Compound  Symmetry  System  Functional  Result
MgHfN2  R-3m, #166  (0001) face  r2SCAN meta-GGA  ΔE_ads of undissociated CH4 at the r²SCAN level -0.14 eV
PaPt3Ge  P4mm, #99  (001) face  r2SCAN meta-GGA  ΔE_ads of undissociated CH4 at the r²SCAN level -0.25 eV; r²SCAN co-adsorption energy of adjacent CH4 fragments 0.16 eV
ThNi2Sn2  P4/nmm, #129  (112) face  r2SCAN meta-GGA  ΔE_ads of undissociated CH4 at the r²SCAN level -0.16 eV
ScCuSi  Pnma, #62  (101) face  r2SCAN meta-GGA  ΔE_ads of undissociated CH4 at the r²SCAN level -0.24 eV
Lu2CuAgPb2  P3m1  (10-12) surface  r2SCAN meta-GGA  ΔE_ads of undissociated CH4 at the r²SCAN level -0.26 eV
ThMgAg2Pb2  Pmn21, #31  (011) face  r2SCAN meta-GGA  ΔE_ads of undissociated CH4 at the r²SCAN level -0.23 eV
Heusler Rh2CuSn  -  (110) face  r2SCAN meta-GGA  ΔE_ads of undissociated CH4 at the r²SCAN level -0.12 eV
HfTaN2  R-3m  (10-14) surface  r2SCAN meta-GGA  ΔE_ads of undissociated CH4 at the r²SCAN level -0.14 eV
DyNiZn  P-62m, #189  (11-21) face  r2SCAN meta-GGA  ΔE_ads of undissociated CH4 at the r²SCAN level -0.22 eV
Gd2CuAuPb2  P3m1, #156  (10-12) face  r2SCAN meta-GGA  ΔE_ads of undissociated CH4 at the r²SCAN level -0.25 eV
LaNiGe2  Cmcm  (131) surface  r2SCAN meta-GGA  ΔE_ads of undissociated CH4 at the r²SCAN level -0.23 eV; r²SCAN co-adsorption energy of adjacent CH4 fragments 0.44 eV
ThNi2B2C  I4/mmm, #139  (112) face  r2SCAN meta-GGA  ΔE_ads of undissociated CH4 at the r²SCAN level -0.25 eV; r²SCAN co-adsorption energy of adjacent CH4 fragments 0.14 eV
NdIrGe2  Immm, #71  (001) face  r2SCAN meta-GGA  ΔE_ads of undissociated CH4 at the r²SCAN level -0.20 eV
ThCo2Si2  I4/mmm  (103) surface  r2SCAN meta-GGA  ΔE_ads of undissociated CH4 at the r²SCAN level -0.17 eV
NiRhGe  P-62m  (11-21) surface  r2SCAN meta-GGA  ΔE_ads of undissociated CH4 at the r²SCAN level -0.23 eV
AcCuPb  P63/mmc, #194  (10-12) face  r2SCAN meta-GGA  ΔE_ads of undissociated CH4 at the r²SCAN level -0.20 eV
CrB-type ThPt  -  (010) face  r2SCAN meta-GGA  ΔE_ads of undissociated CH4 at the r²SCAN level -0.19 eV
LaNi2Sn2  P4/nmm  (100) surface  r2SCAN meta-GGA  ΔE_ads of undissociated CH4 at the r²SCAN level -0.20 eV